DFT results

When LuCu6Ta7O22 (C2) (temperature: 300) is calculated with DFT-r2SCAN, the lattice thermal conductivity in its best direction at 300 K by the Boltzmann equation in r2SCAN is 2.19 W/(m K), the mean lattice thermal conductivity with one isotope of each element at 300 K by the Boltzmann equation in r2SCAN is 2.00 W/(m K), the share of the heat-carrying phonons' scattering that is by four-phonon collisions at 300 K by the Boltzmann equation in r2SCAN is 15.8 %, the lattice thermal conductivity along a at 300 K by the Boltzmann equation in r2SCAN is 2.18 W/(m K), the lattice thermal conductivity along b at 300 K by the Boltzmann equation in r2SCAN is 2.17 W/(m K) and the lattice thermal conductivity along c at 300 K by the Boltzmann equation in r2SCAN is 1.75 W/(m K).

We ran DFT-r2SCAN on Ti₂SnO₆ (P-31m, no. 162) and found that its lattice thermal conductivity in its best direction at 300 K by the Boltzmann equation in r2SCAN is 8.29 W/(m K).

We ran r2SCAN+rVV10 on Cs₂MgGeTe₄ (C2, no. 5) and found that its lattice thermal conductivity in its best direction at 300 K by the Boltzmann equation in r2SCAN is 0.59 W/(m K).

We ran DFT-r2SCAN on pyrochlore Y₂Pt₂O₇ (temperature: 300) and found that its lattice thermal conductivity in its best direction at 300 K by the Boltzmann equation in r2SCAN is 20.99 W/(m K), its mean lattice thermal conductivity with one isotope of each element at 300 K by the Boltzmann equation in r2SCAN is 21.03 W/(m K), its share of the heat-carrying phonons' scattering that is by four-phonon collisions at 300 K by the Boltzmann equation in r2SCAN is 4.0 %, its free path beyond which half of the heat is carried at 300 K by the Boltzmann equation in r2SCAN is 196.6 nm, its lattice thermal conductivity along a at 300 K by the Boltzmann equation in r2SCAN is 20.99 W/(m K) and its lattice thermal conductivity along b at 300 K by the Boltzmann equation in r2SCAN is 20.99 W/(m K).

We ran DFT-r2SCAN on ScAlO₃ (R3m, no. 160) (temperature: 300, grain: 20) and found that its lattice thermal conductivity in its best direction at 300 K by the Boltzmann equation in r2SCAN is 22.58 W/(m K), its mean lattice thermal conductivity with one isotope of each element at 300 K by the Boltzmann equation in r2SCAN is 21.27 W/(m K), its share of the heat-carrying phonons' scattering that is by four-phonon collisions at 300 K by the Boltzmann equation in r2SCAN is 4.0 %, its free path beyond which half of the heat is carried at 300 K by the Boltzmann equation in r2SCAN is 57.1 nm, its lattice thermal conductivity along a at 300 K by the Boltzmann equation in r2SCAN is 22.58 W/(m K) and its lattice thermal conductivity along b at 300 K by the Boltzmann equation in r2SCAN is 22.58 W/(m K).

We ran DFT-r2SCAN on MgCo₂O₄ (Pnma, no. 62) and found that its lattice thermal conductivity in its best direction at 300 K by the Boltzmann equation in r2SCAN is 26.25 W/(m K) and its ratio of the lattice thermal conductivity to the linear expansion at 300 K in r2SCAN is 2.00 MW/m.

When LaSbSiO6 (P312) (temperature: 300) is calculated with DFT-r2SCAN, the lattice thermal conductivity in its best direction at 300 K by the Boltzmann equation in r2SCAN is 9.65 W/(m K), the mean lattice thermal conductivity with one isotope of each element at 300 K by the Boltzmann equation in r2SCAN is 9.00 W/(m K), the share of the heat-carrying phonons' scattering that is by four-phonon collisions at 300 K by the Boltzmann equation in r2SCAN is 3.9 %, the free path beyond which half of the heat is carried at 300 K by the Boltzmann equation in r2SCAN is 30.2 nm, the lattice thermal conductivity along a at 300 K by the Boltzmann equation in r2SCAN is 9.65 W/(m K) and the lattice thermal conductivity along b at 300 K by the Boltzmann equation in r2SCAN is 9.65 W/(m K).

We ran r2SCAN+rVV10 on Tl₂Sn₂S₅ (C2/c, no. 15) (temperature: 300) and found that its lattice thermal conductivity in its best direction at 300 K by the Boltzmann equation in r2SCAN is 0.87 W/(m K), its mean lattice thermal conductivity with one isotope of each element at 300 K by the Boltzmann equation in r2SCAN is 0.72 W/(m K), its share of the heat-carrying phonons' scattering that is by four-phonon collisions at 300 K by the Boltzmann equation in r2SCAN is 16.0 %, its free path beyond which half of the heat is carried at 300 K by the Boltzmann equation in r2SCAN is 18.4 nm, its lattice thermal conductivity along a at 300 K by the Boltzmann equation in r2SCAN is 0.76 W/(m K) and its lattice thermal conductivity along b at 300 K by the Boltzmann equation in r2SCAN is 0.55 W/(m K).

When TcIrSi3 (Pbcn) (temperature: 300) is calculated with DFT-r2SCAN, the lattice thermal conductivity in its best direction at 300 K by the Boltzmann equation in r2SCAN is 4.67 W/(m K), the mean lattice thermal conductivity with one isotope of each element at 300 K by the Boltzmann equation in r2SCAN is 4.01 W/(m K), the share of the heat-carrying phonons' scattering that is by four-phonon collisions at 300 K by the Boltzmann equation in r2SCAN is 11.0 %, the free path beyond which half of the heat is carried at 300 K by the Boltzmann equation in r2SCAN is 44.9 nm, the lattice thermal conductivity along a at 300 K by the Boltzmann equation in r2SCAN is 3.15 W/(m K) and the lattice thermal conductivity along c at 300 K by the Boltzmann equation in r2SCAN is 4.67 W/(m K).

We ran DFT-r2SCAN on Li₂CuVS₄ (P-42m, no. 111) (temperature: 300) and found that its lattice thermal conductivity in its best direction at 300 K by the Boltzmann equation in r2SCAN is 11.50 W/(m K), its mean lattice thermal conductivity with one isotope of each element at 300 K by the Boltzmann equation in r2SCAN is 6.01 W/(m K), its share of the heat-carrying phonons' scattering that is by four-phonon collisions at 300 K by the Boltzmann equation in r2SCAN is 22.7 %, its free path beyond which half of the heat is carried at 300 K by the Boltzmann equation in r2SCAN is 47.7 nm, its lattice thermal conductivity along a at 300 K by the Boltzmann equation in r2SCAN is 3.20 W/(m K) and its lattice thermal conductivity along b at 300 K by the Boltzmann equation in r2SCAN is 3.20 W/(m K).

We ran DFT-r2SCAN on K4Ga4Sn12Ge7 (P-43n) (temperature: 300) and found that its lattice thermal conductivity in its best direction at 300 K by the Boltzmann equation in r2SCAN is 1.14 W/(m K), its mean lattice thermal conductivity with one isotope of each element at 300 K by the Boltzmann equation in r2SCAN is 1.15 W/(m K), its share of the heat-carrying phonons' scattering that is by four-phonon collisions in r2SCAN at 300 K is 17 %, its free path beyond which half of the heat is carried at 300 K by the Boltzmann equation in r2SCAN is 62.3 nm, its lattice thermal conductivity along a at 300 K by the Boltzmann equation in r2SCAN is 1.14 W/(m K) and its lattice thermal conductivity along b at 300 K by the Boltzmann equation in r2SCAN is 1.14 W/(m K).

We ran r2SCAN+rVV10 on Al₂CO (I-42d, no. 122) (temperature: 300, grain: 20) and found that its lattice thermal conductivity in its best direction at 300 K by the Boltzmann equation in r2SCAN is 51.00 W/(m K), its mean lattice thermal conductivity with one isotope of each element at 300 K by the Boltzmann equation in r2SCAN is 45.68 W/(m K), its share of the heat-carrying phonons' scattering that is by four-phonon collisions at 300 K by the Boltzmann equation in r2SCAN is 5.5 %, its free path beyond which half of the heat is carried at 300 K by the Boltzmann equation in r2SCAN is 40.7 nm, its lattice thermal conductivity along a at 300 K by the Boltzmann equation in r2SCAN is 42.93 W/(m K) and its lattice thermal conductivity along b at 300 K by the Boltzmann equation in r2SCAN is 42.93 W/(m K).

We ran r2SCAN+rVV10 on TlCuSe₄ (Pna2₁, no. 33) and found that its lattice thermal conductivity in its best direction at 300 K by the Boltzmann equation in r2SCAN is 0.50 W/(m K).

When ordered InAs₀.₅P₀.₅ (P-4m2, no. 115) is calculated with r2SCAN+rVV10, the lattice thermal conductivity in its best direction at 300 K by the Boltzmann equation in r2SCAN is 38.68 W/(m K).

We ran DFT-r2SCAN on CdGaSbS (Pmn21) (temperature: 300) and found that its lattice thermal conductivity in its best direction at 300 K by the Boltzmann equation in r2SCAN is 9.92 W/(m K), its mean lattice thermal conductivity with one isotope of each element at 300 K by the Boltzmann equation in r2SCAN is 8.74 W/(m K), its share of the heat-carrying phonons' scattering that is by four-phonon collisions at 300 K by the Boltzmann equation in r2SCAN is 14.4 %, its free path beyond which half of the heat is carried at 300 K by the Boltzmann equation in r2SCAN is 163.8 nm, its lattice thermal conductivity along a at 300 K by the Boltzmann equation in r2SCAN is 9.92 W/(m K) and its lattice thermal conductivity along b at 300 K by the Boltzmann equation in r2SCAN is 7.08 W/(m K).

We ran DFT-r2SCAN on Zn₂AlTaN₄ (Pm, no. 6) and found that its lattice thermal conductivity in its best direction at 300 K by the Boltzmann equation in r2SCAN is 13.82 W/(m K).

When Rb₂CuNbTe₄ (Fddd, no. 70) (temperature: 300) is calculated with r2SCAN+rVV10, the lattice thermal conductivity in its best direction at 300 K by the Boltzmann equation in r2SCAN is 0.87 W/(m K), the mean lattice thermal conductivity with one isotope of each element at 300 K by the Boltzmann equation in r2SCAN is 0.53 W/(m K), the share of the heat-carrying phonons' scattering that is by four-phonon collisions at 300 K by the Boltzmann equation in r2SCAN is 14.6 %, the free path beyond which half of the heat is carried at 300 K by the Boltzmann equation in r2SCAN is 11.9 nm, the lattice thermal conductivity along a at 300 K by the Boltzmann equation in r2SCAN is 0.87 W/(m K) and the lattice thermal conductivity along b at 300 K by the Boltzmann equation in r2SCAN is 0.45 W/(m K).

When Ge3SiO8 (Cmmm) (temperature: 300) is calculated with DFT-r2SCAN, the lattice thermal conductivity in its best direction at 300 K by the Boltzmann equation in r2SCAN is 47.54 W/(m K), the mean lattice thermal conductivity with one isotope of each element at 300 K by the Boltzmann equation in r2SCAN is 41.19 W/(m K), the share of the heat-carrying phonons' scattering that is by four-phonon collisions at 300 K by the Boltzmann equation in r2SCAN is 2.4 %, the free path beyond which half of the heat is carried at 300 K by the Boltzmann equation in r2SCAN is 72.2 nm, the lattice thermal conductivity along a at 300 K by the Boltzmann equation in r2SCAN is 36.97 W/(m K) and the lattice thermal conductivity along b at 300 K by the Boltzmann equation in r2SCAN is 33.53 W/(m K).

When RaBaCe₂As₄ (Imma, no. 74) (temperature: 300) is calculated with r2SCAN+rVV10, the lattice thermal conductivity in its best direction at 300 K by the Boltzmann equation in r2SCAN is 4.21 W/(m K), the mean lattice thermal conductivity with one isotope of each element at 300 K by the Boltzmann equation in r2SCAN is 4.06 W/(m K), the share of the heat-carrying phonons' scattering that is by four-phonon collisions at 300 K by the Boltzmann equation in r2SCAN is 5.8 %, the free path beyond which half of the heat is carried at 300 K by the Boltzmann equation in r2SCAN is 37.1 nm, the lattice thermal conductivity along a at 300 K by the Boltzmann equation in r2SCAN is 4.04 W/(m K) and the lattice thermal conductivity along b at 300 K by the Boltzmann equation in r2SCAN is 4.21 W/(m K).

We ran DFT-r2SCAN on Cs₃BaBiZrTe₃ (P2₁/c, no. 14) (temperature: 300) and found that its lattice thermal conductivity in its best direction at 300 K by the Boltzmann equation in r2SCAN is 0.22 W/(m K), its mean lattice thermal conductivity with one isotope of each element at 300 K by the Boltzmann equation in r2SCAN is 0.20 W/(m K), its share of the heat-carrying phonons' scattering that is by four-phonon collisions at 300 K by the Boltzmann equation in r2SCAN is 19.0 %, its free path beyond which half of the heat is carried at 300 K by the Boltzmann equation in r2SCAN is 4.0 nm, its lattice thermal conductivity along a at 300 K by the Boltzmann equation in r2SCAN is 0.20 W/(m K) and its lattice thermal conductivity along b at 300 K by the Boltzmann equation in r2SCAN is 0.20 W/(m K).

We ran DFT-r2SCAN on ordered LaGa₀.₅Al₀.₅O₃ (P2₁/c, no. 14) (temperature: 300) and found that its lattice thermal conductivity in its best direction at 300 K by the Boltzmann equation in r2SCAN is 5.74 W/(m K), its mean lattice thermal conductivity with one isotope of each element at 300 K by the Boltzmann equation in r2SCAN is 5.02 W/(m K), its share of the heat-carrying phonons' scattering that is by four-phonon collisions at 300 K by the Boltzmann equation in r2SCAN is 10.1 %, its free path beyond which half of the heat is carried at 300 K by the Boltzmann equation in r2SCAN is 15.2 nm, its lattice thermal conductivity along a at 300 K by the Boltzmann equation in r2SCAN is 5.24 W/(m K) and its lattice thermal conductivity along b at 300 K by the Boltzmann equation in r2SCAN is 4.41 W/(m K).

When AlVO4 (R-3) (temperature: 300) is calculated with r2SCAN+rVV10, the lattice thermal conductivity in its best direction at 300 K by the Boltzmann equation in r2SCAN is 14.22 W/(m K), the mean lattice thermal conductivity with one isotope of each element at 300 K by the Boltzmann equation in r2SCAN is 10.66 W/(m K), the share of the heat-carrying phonons' scattering that is by four-phonon collisions at 300 K by the Boltzmann equation in r2SCAN is 7.9 %, the free path beyond which half of the heat is carried at 300 K by the Boltzmann equation in r2SCAN is 34.2 nm, the lattice thermal conductivity along a at 300 K by the Boltzmann equation in r2SCAN is 14.22 W/(m K) and the lattice thermal conductivity along b at 300 K by the Boltzmann equation in r2SCAN is 14.22 W/(m K).

When NaTaW₂Si₆N₁₂ (P-62m, no. 189) (temperature: 300) is calculated with DFT-r2SCAN, the lattice thermal conductivity in its best direction at 300 K by the Boltzmann equation in r2SCAN is 120.99 W/(m K), the mean lattice thermal conductivity with one isotope of each element at 300 K by the Boltzmann equation in r2SCAN is 84.90 W/(m K), the share of the heat-carrying phonons' scattering that is by four-phonon collisions at 300 K by the Boltzmann equation in r2SCAN is 5.8 %, the free path beyond which half of the heat is carried at 300 K by the Boltzmann equation in r2SCAN is 135.0 nm, the lattice thermal conductivity along a at 300 K by the Boltzmann equation in r2SCAN is 120.99 W/(m K) and the lattice thermal conductivity along b at 300 K by the Boltzmann equation in r2SCAN is 120.99 W/(m K).

When Ca₂Ge₃O₈ (C2/m, no. 12) (temperature: 300) is calculated with DFT-r2SCAN, the lattice thermal conductivity in its best direction at 300 K by the Boltzmann equation in r2SCAN is 10.15 W/(m K), the mean lattice thermal conductivity with one isotope of each element at 300 K by the Boltzmann equation in r2SCAN is 7.66 W/(m K), the share of the heat-carrying phonons' scattering that is by four-phonon collisions at 300 K by the Boltzmann equation in r2SCAN is 6.0 %, the free path beyond which half of the heat is carried at 300 K by the Boltzmann equation in r2SCAN is 42.1 nm, the lattice thermal conductivity along a at 300 K by the Boltzmann equation in r2SCAN is 7.36 W/(m K) and the lattice thermal conductivity along b at 300 K by the Boltzmann equation in r2SCAN is 5.96 W/(m K).

When NaBiTeSe (F-43m) is calculated with r2SCAN+rVV10, the lattice thermal conductivity in its best direction at 300 K by the Boltzmann equation in r2SCAN is 1.09 W/(m K).

When K₄PbGe₃ (P-43n, no. 218) (temperature: 300) is calculated with DFT-r2SCAN, the lattice thermal conductivity in its best direction at 300 K by the Boltzmann equation in r2SCAN is 0.28 W/(m K), the mean lattice thermal conductivity with one isotope of each element at 300 K by the Boltzmann equation in r2SCAN is 0.28 W/(m K), the share of the heat-carrying phonons' scattering that is by four-phonon collisions at 300 K by the Boltzmann equation in r2SCAN is 8.6 %, the free path beyond which half of the heat is carried at 300 K by the Boltzmann equation in r2SCAN is 16.5 nm, the lattice thermal conductivity along a at 300 K by the Boltzmann equation in r2SCAN is 0.28 W/(m K) and the lattice thermal conductivity along b at 300 K by the Boltzmann equation in r2SCAN is 0.28 W/(m K).

We ran DFT-r2SCAN on CaCdZnSb₂ (P3m1, no. 156) (temperature: 300) and found that its lattice thermal conductivity in its best direction at 300 K by the Boltzmann equation in r2SCAN is 1.57 W/(m K), its mean lattice thermal conductivity with one isotope of each element at 300 K by the Boltzmann equation in r2SCAN is 1.26 W/(m K), its share of the heat-carrying phonons' scattering that is by four-phonon collisions at 300 K by the Boltzmann equation in r2SCAN is 17.7 %, its free path beyond which half of the heat is carried at 300 K by the Boltzmann equation in r2SCAN is 23.0 nm, its lattice thermal conductivity along a at 300 K by the Boltzmann equation in r2SCAN is 1.57 W/(m K) and its lattice thermal conductivity along b at 300 K by the Boltzmann equation in r2SCAN is 1.57 W/(m K).

When LaAsO4 (I41/amd) (temperature: 300) is calculated with DFT-r2SCAN, the lattice thermal conductivity in its best direction at 300 K by the Boltzmann equation in r2SCAN is 11.78 W/(m K), the mean lattice thermal conductivity with one isotope of each element at 300 K by the Boltzmann equation in r2SCAN is 9.23 W/(m K), the share of the heat-carrying phonons' scattering that is by four-phonon collisions at 300 K by the Boltzmann equation in r2SCAN is 5.7 %, the free path beyond which half of the heat is carried at 300 K by the Boltzmann equation in r2SCAN is 32.2 nm, the lattice thermal conductivity along a at 300 K by the Boltzmann equation in r2SCAN is 7.94 W/(m K) and the lattice thermal conductivity along b at 300 K by the Boltzmann equation in r2SCAN is 7.94 W/(m K).

When BaMg4SnSb2 (R-3m) (temperature: 300) is calculated with DFT-r2SCAN, the lattice thermal conductivity in its best direction at 300 K by the Boltzmann equation in r2SCAN is 5.82 W/(m K), the mean lattice thermal conductivity with one isotope of each element at 300 K by the Boltzmann equation in r2SCAN is 5.50 W/(m K), the share of the heat-carrying phonons' scattering that is by four-phonon collisions at 300 K by the Boltzmann equation in r2SCAN is 9.2 %, the free path beyond which half of the heat is carried at 300 K by the Boltzmann equation in r2SCAN is 38.7 nm, the lattice thermal conductivity along a at 300 K by the Boltzmann equation in r2SCAN is 5.82 W/(m K) and the lattice thermal conductivity along b at 300 K by the Boltzmann equation in r2SCAN is 5.82 W/(m K).

We ran DFT-r2SCAN on anatase-type SnO2 (I41/amd) (temperature: 300) and found that its lattice thermal conductivity in its best direction at 300 K by the Boltzmann equation in r2SCAN is 27.58 W/(m K), its mean lattice thermal conductivity with one isotope of each element at 300 K by the Boltzmann equation in r2SCAN is 25.05 W/(m K), its share of the heat-carrying phonons' scattering that is by four-phonon collisions at 300 K by the Boltzmann equation in r2SCAN is 5.8 %, its free path beyond which half of the heat is carried at 300 K by the Boltzmann equation in r2SCAN is 54.5 nm, its lattice thermal conductivity along a at 300 K by the Boltzmann equation in r2SCAN is 27.58 W/(m K) and its lattice thermal conductivity along b at 300 K by the Boltzmann equation in r2SCAN is 27.58 W/(m K). In the lab, SnO2 (rutile, P42/mnm) shows a thermal conductivity of 55 W/(m K) (in the basal plane).

We ran DFT-r2SCAN on Al4Si3N8 (R3m) (temperature: 300, grain: 20) and found that its lattice thermal conductivity in its best direction at 300 K by the Boltzmann equation in r2SCAN is 92.07 W/(m K), its mean lattice thermal conductivity with one isotope of each element at 300 K by the Boltzmann equation in r2SCAN is 91.95 W/(m K), its share of the heat-carrying phonons' scattering that is by four-phonon collisions at 300 K by the Boltzmann equation in r2SCAN is 1.4 %, its free path beyond which half of the heat is carried at 300 K by the Boltzmann equation in r2SCAN is 168.3 nm, its lattice thermal conductivity along a at 300 K by the Boltzmann equation in r2SCAN is 92.07 W/(m K) and its lattice thermal conductivity along b at 300 K by the Boltzmann equation in r2SCAN is 92.07 W/(m K).

We ran DFT-r2SCAN on Co₃InSnS₂ (R-3m, no. 166) and found that its lattice thermal conductivity in its best direction at 300 K by the Boltzmann equation in r2SCAN is 6.59 W/(m K).